Within vdW-DF-cx, ZrTa2W (P4/mmm) is found to have a density of states within about 0.2 eV of the Fermi energy of 1.293 states/eV per atom and an avg. Fermi velocity vF of 4.094 10⁵ m/s.

Within DFT (LDA), Hf2S (P63/mmc) (remark: doubtful) is found to have a density of states within about 0.2 eV of the Fermi energy of 0.449 states/eV per atom.

Within DFT-PBEsol, Cu2CdPbS2Se2 (Fmm2) (at the lattice parameters of Cu2CdVS2Se2) is found to have a density of states within about 0.2 eV of the Fermi energy of 0.141 states/eV per atom.

Within DFT-HSE06, C54 TiSi2 (Fddd) (-1% biaxial strain in the (010) plane) is found to have a density of states within about 0.2 eV of the Fermi energy of 0.279 states/eV per atom.

Within SCAN, CuY2S3 (P-3m1) is found to have a density of states within about 0.2 eV of the Fermi energy of 0.241 states/eV per atom.

Within DFT-r2SCAN, TiPd2Cu (I4/mmm) is found to have a density of states within about 0.2 eV of the Fermi energy of 0.463 states/eV per atom, an avg. Fermi velocity vF of 4.246 10⁵ m/s, an orientationally averaged unscreened plasma frequency of 4.270 eV, a basal-plane Drude plasma energy ħω_p of 3.802 eV, a ρ × λ (directional average) of 13.18 10⁻¹⁶ Ω m² and a basal-plane ρλ of 17.00 10⁻¹⁶ Ω m².

MgPd2Cd3 (P6/mmm) was studied in DFT-HSE06, where its density of states within about 0.2 eV of the Fermi energy equals 0.380 states/eV per atom, its GH equals 24.07 GPa, its VRH Young's modulus equals 65.41 GPa, its c11 equals 89.61 GPa, its c12 equals 61.32 GPa and its c13 equals 63.28 GPa.

TaZr2MoP4 (Pmm2) (at the lattice parameters of TaNb2MoP4) was studied in DFT-r2SCAN, where its density of states within about 0.2 eV of the Fermi energy equals 0.560 states/eV per atom.

Within r2SCAN+SOC, MgTiCu4 (Cmmm) (at the lattice parameters of MgTiAu4) is found to have a density of states within about 0.2 eV of the Fermi energy of 0.523 states/eV per atom.

beta-W (under biaxial strain of +1.2% in the (110) plane) was studied in MS2, where its density of states within about 0.2 eV of the Fermi energy equals 0.311 states/eV per atom.

W4Ru3 (R3m) (at the lattice parameters of W4Mo3) was studied in r2SCAN+D3(BJ)-ATM+SOC, where its density of states within about 0.2 eV of the Fermi energy equals 0.848 states/eV per atom.

Sc2AgIn (Fm-3m) was studied in AM05, where its density of states within about 0.2 eV of the Fermi energy equals 1.008 states/eV per atom and its avg. Fermi velocity vF equals 2.244 10⁵ m/s.